{"formula": "SiO2 on Si0.75Ge0.25(110) pseudomorphic to Si", "case": "Si dangling bond (backed by three Si, a centre of the Pb family) (charge -1; 0.6 Å into the Si0.75Ge0.25 from the interface; nearest its centre are Si at 0.0 Å, Si at 2.3 Å and Si at 2.4 Å) in a stack", "xc": "PBEsol on HSE06 geometries", "remark": "atoms' shifts narrowly missed their lab check; one small model of the interface", "initial-state Si 2p binding-energy shift caused by the defect (one atom 0.0 Å from the defect's centre) [eV]": -1.03, "initial-state Si 2p binding-energy shift caused by the defect (one atom 2.3 Å from the defect's centre) [eV]": -0.52, "initial-state Si 2p binding-energy shift caused by the defect (mean over 2 atoms 2.4 Å from the defect's centre) [eV]": -0.47, "initial-state O 1s binding-energy shift caused by the defect (mean over 2 atoms 3.3 Å from the defect's centre) [eV]": -0.45, "initial-state Si 2p binding-energy shift caused by the defect (one atom 3.7 Å from the defect's centre) [eV]": -0.38, "initial-state O 1s binding-energy shift caused by the defect (mean over 2 atoms 3.8 Å from the defect's centre) [eV]": -0.35}
{"formula": "HfO2/SiO2/Si0.75Ge0.25(001) (channel strained to Si)", "case": "Si dangling bond (backed by two Ge and one O) with added Br (charge 0; 0.6 Å into the amorphous SiO2 from the Si0.75Ge0.25/SiO2 interface at the channel's lower face; nearest its centre are Br at 1.1 Å, Si at 1.1 Å and O at 2.2 Å) in a stack", "xc": "PBEsol on HSE06 geometries", "remark": "atoms' shifts narrowly missed their lab check; one small model of the interface; the alloy is an ordered stand-in", "initial-state Si 2p binding-energy shift caused by the defect (one atom 1.1 Å from the defect's centre) [eV]": 0.68, "initial-state O 1s binding-energy shift caused by the defect (one atom 2.2 Å from the defect's centre) [eV]": 0.07, "initial-state Ge 2p binding-energy shift caused by the defect (one atom 2.9 Å from the defect's centre) [eV]": 0.06, "initial-state Ge 2p binding-energy shift caused by the defect (one atom 3.1 Å from the defect's centre) [eV]": 0.11, "initial-state O 1s binding-energy shift caused by the defect (one atom 3.6 Å from the defect's centre) [eV]": -0.04, "initial-state O 1s binding-energy shift caused by the defect (one atom 3.7 Å from the defect's centre) [eV]": -0.10}
{"formula": "SiO2/4H-SiC structure (polar faces) after nitridation", "case": "Si dangling bond (backed by three C) with added F (charge 0; at the interface at the Si face (0001) of 4H-SiC; nearest its centre are F at 0.8 Å, Si at 0.8 Å and C at 2.2 Å) in a stack", "xc": "PBEsol on HSE06 geometries", "remark": "atoms' shifts narrowly missed their lab check; one small model of the interface", "initial-state Si 2p binding-energy shift caused by the defect (one atom 3.5 Å from the defect's centre) [eV]": -0.04, "initial-state Si 2p binding-energy shift caused by the defect (mean over 3 atoms 3.7 Å from the defect's centre) [eV]": 0.05, "initial-state O 1s binding-energy shift caused by the defect (one atom 3.7 Å from the defect's centre) [eV]": -0.07}
{"formula": "Si3N4 on Si(001)", "case": "Si vacancy (charge -1; spin moment 1 μB; 9.3 Å into the Si from the interface; nearest its centre are Si at 0.9 Å, Si at 2.1 Å and Si at 2.2 Å) in a stack", "xc": "PBEsol on HSE06 geometries", "remark": "atoms' shifts narrowly missed their lab check; one small model of the interface", "initial-state Si 2p binding-energy shift caused by the defect (mean over 2 atoms 3.6 Å from the defect's centre) [eV]": -0.10, "initial-state Si 2p binding-energy shift caused by the defect (one atom 3.7 Å from the defect's centre) [eV]": -0.14, "initial-state Si 2p binding-energy shift caused by the defect (one atom 3.8 Å from the defect's centre) [eV]": -0.25, "initial-state Si 2p binding-energy shift caused by the defect (mean over 4 atoms 3.9 Å from the defect's centre, the 3rd highest in value of 3 sorts there) [eV]": -0.35, "initial-state Si 2p binding-energy shift caused by the defect (one atom 3.9 Å from the defect's centre, the 2nd highest in value of 3 sorts there) [eV]": -0.26, "initial-state Si 2p binding-energy shift caused by the defect (one atom 3.9 Å from the defect's centre, the highest in value of 3 sorts there) [eV]": -0.17}